Task: estimate the r2SCAN result for the 4H-SiC/LaO$_{0.91}$N$_{0.39}$ interface (remark: a learned potential made the glass).
Answer: insulator mass density ρ 5.76 g/cm³ and insulator ε$_{∞}$ 5.00

Q: What does r2SCAN give for the GaN/Si$_{0.8}$Ta$_{0.2}$O$_{1.28}$N$_{0.55}$ interface (remark: a learned potential made the glass)?
A: The insulator mass density ρ is 3.56 g/cm³ and the insulator ε$_{∞}$ is 2.97.

Q: What does r2SCAN give for the GaN/Nb$_{0.7}$Mg$_{0.3}$O$_{2.05}$ interface (remark: a learned potential made the glass)?
A: The insulator mass density ρ is 3.75 g/cm³ and the insulator ε$_{∞}$ is 3.60.

Task: estimate the r2SCAN result for amorphous Hf0.9Be0.1O1.9 on GaN (remark: a learned potential made the glass).
Answer: insulator mass density ρ 8.68 g/cm³ and insulator ε$_{∞}$ 4.07

Q: What does r2SCAN give for the 4H-SiC/Sc$_{0.9}$Ti$_{0.1}$O$_{1.55}$ interface (remark: a learned potential made the glass)?
A: The insulator mass density ρ is 3.58 g/cm³ and the insulator ε$_{∞}$ is 4.14.

Task: estimate the r2SCAN result for the 4H-SiC/Ti$_{x}$Hf$_{1-x}$O$_{2}$ (x = 0.6) interface (remark: a learned potential made the glass).
Answer: insulator mass density ρ 5.61 g/cm³ and insulator ε$_{∞}$ 4.51

Task: estimate the r2SCAN result for amorphous P0.7In0.3O2.2 on GaN (remark: a learned potential made the glass).
Answer: insulator mass density ρ 3.03 g/cm³ and insulator ε$_{∞}$ 2.33

Q: What does r2SCAN give for the GaN/Ga$_{0.7}$Ta$_{0.3}$O$_{1.8}$ interface (remark: a learned potential made the glass)?
A: The insulator mass density ρ is 5.69 g/cm³ and the insulator ε$_{∞}$ is 3.42.

Task: estimate the r2SCAN result for the 4H-SiC/Ge$_{0.5}$Nb$_{0.5}$O$_{1.93}$N$_{0.21}$ interface (remark: a learned potential made the glass).
Answer: insulator mass density ρ 3.61 g/cm³ and insulator ε$_{∞}$ 3.30

Q: What does r2SCAN give for the 4H-SiC/Al$_{0.8}$Zr$_{0.2}$O$_{1.37}$N$_{0.15}$ interface (remark: a learned potential made the glass)?
A: The insulator mass density ρ is 3.45 g/cm³ and the insulator ε$_{∞}$ is 3.20.

Q: What does r2SCAN give for amorphous AlN on GaN (remark: a learned potential made the glass)?
A: The insulator mass density ρ is 2.82 g/cm³ and the insulator ε$_{∞}$ is 4.18.

Q: What does r2SCAN give for the GaN/Ge$_{x}$Zr$_{1-x}$O$_{2}$ (x = 0.9) interface (remark: a learned potential made the glass)?
A: The insulator mass density ρ is 3.61 g/cm³ and the insulator ε$_{∞}$ is 2.65.

Task: estimate the r2SCAN result for the GaN/AlPO$_{4}$ interface (remark: a learned potential made the glass).
Answer: insulator mass density ρ 2.14 g/cm³ and insulator ε$_{∞}$ 2.07

Task: estimate the r2SCAN result for the GaN/Sc$_{0.9}$Sr$_{0.1}$O$_{1.24}$N$_{0.14}$ interface (remark: a learned potential made the glass).
Answer: insulator mass density ρ 3.62 g/cm³ and insulator ε$_{∞}$ 4.19

Task: estimate the r2SCAN result for the GaN/Lu$_{0.9}$Ti$_{0.1}$O$_{1.55}$ interface (remark: a learned potential made the glass).
Answer: insulator mass density ρ 8.70 g/cm³ and insulator ε$_{∞}$ 3.78

Task: estimate the r2SCAN result for the GaN/Ta$_{0.9}$Nb$_{0.1}$O$_{2.5}$ interface (remark: a learned potential made the glass).
Answer: insulator mass density ρ 6.32 g/cm³ and insulator ε$_{∞}$ 3.93

Task: estimate the r2SCAN result for the 4H-SiC/Al$_{0.6}$Si$_{0.4}$N$_{1.13}$ interface (remark: a learned potential made the glass).
Answer: insulator mass density ρ 2.85 g/cm³ and insulator ε$_{∞}$ 4.01

Task: estimate the r2SCAN result for the GaN/Mg$_{0.7}$Al$_{0.3}$O$_{1.15}$ interface (remark: a learned potential made the glass).
Answer: insulator mass density ρ 2.89 g/cm³ and insulator ε$_{∞}$ 2.76

Q: What does r2SCAN give for the GaN/Y$_{0.7}$Ti$_{0.3}$O$_{1.2}$N$_{0.3}$ interface (remark: a learned potential made the glass)?
A: The insulator mass density ρ is 4.62 g/cm³ and the insulator ε$_{∞}$ is 4.54.

Task: estimate the r2SCAN result for the 4H-SiC/Si$_{0.7}$Ta$_{0.3}$O$_{1.84}$N$_{0.2}$ interface (remark: a learned potential made the glass).
Answer: insulator mass density ρ 3.90 g/cm³ and insulator ε$_{∞}$ 2.78

Task: estimate the r2SCAN result for amorphous Mg0.8Nd0.2O1.1 on 4H-SiC (remark: a learned potential made the glass).
Answer: insulator mass density ρ 4.10 g/cm³ and insulator ε$_{∞}$ 3.27

Q: What does r2SCAN give for the GaN/Al$_{0.5}$Zn$_{0.5}$O$_{0.76}$N$_{0.33}$ interface (remark: a learned potential made the glass)?
A: The insulator mass density ρ is 3.73 g/cm³ and the insulator ε$_{∞}$ is 3.44.

Q: What does r2SCAN give for the GaN/Ho$_{0.7}$Si$_{0.3}$O$_{1.41}$N$_{0.16}$ interface (remark: a learned potential made the glass)?
A: The insulator mass density ρ is 6.87 g/cm³ and the insulator ε$_{∞}$ is 3.48.

Q: What does r2SCAN give for the 4H-SiC/Si$_{0.8}$Al$_{0.2}$O$_{0.76}$N$_{0.76}$ interface (remark: a learned potential made the glass)?
A: The insulator mass density ρ is 2.58 g/cm³ and the insulator ε$_{∞}$ is 2.96.

Q: What does r2SCAN give for the GaN/Sr$_{0.7}$Si$_{0.3}$O$_{1.3}$ interface (remark: a learned potential made the glass)?
A: The insulator mass density ρ is 3.90 g/cm³ and the insulator ε$_{∞}$ is 2.83.

Task: estimate the r2SCAN result for the 4H-SiC/Sc$_{0.8}$Sn$_{0.2}$O$_{1.6}$ interface (remark: a learned potential made the glass).
Answer: insulator mass density ρ 4.16 g/cm³ and insulator ε$_{∞}$ 3.98

Task: estimate the r2SCAN result for the 4H-SiC/Nd$_{0.6}$Hf$_{0.4}$O$_{1.7}$ interface (remark: a learned potential made the glass).
Answer: insulator mass density ρ 7.60 g/cm³ and insulator ε$_{∞}$ 4.06

Task: estimate the r2SCAN result for the GaN/Pr$_{0.6}$Al$_{0.4}$O$_{1.5}$ interface (remark: a learned potential made the glass).
Answer: insulator mass density ρ 5.24 g/cm³ and insulator ε$_{∞}$ 3.57

Task: estimate the r2SCAN result for amorphous Si0.8Al0.2O1.9 on GaN (remark: a learned potential made the glass).
Answer: insulator mass density ρ 2.26 g/cm³ and insulator ε$_{∞}$ 2.17

Q: What does r2SCAN give for the GaN/Al$_{0.5}$Hf$_{0.5}$O$_{1.27}$N$_{0.32}$ interface (remark: a learned potential made the glass)?
A: The insulator mass density ρ is 6.58 g/cm³ and the insulator ε$_{∞}$ is 3.88.

Task: estimate the r2SCAN result for the GaN/Si$_{0.6}$Zn$_{0.4}$O$_{1.6}$ interface (remark: a learned potential made the glass).
Answer: insulator mass density ρ 3.03 g/cm³ and insulator ε$_{∞}$ 2.44

Task: estimate the r2SCAN result for the GaN/B$_{2}$Si$_{2}$O$_{7}$ interface (remark: a learned potential made the glass).
Answer: insulator mass density ρ 1.89 g/cm³ and insulator ε$_{∞}$ 2.02